First-principles data

Task: estimate the HSE03 result for MnCo2Sn in P4/mmm.
Answer: calculated bandgap energy 0.00 eV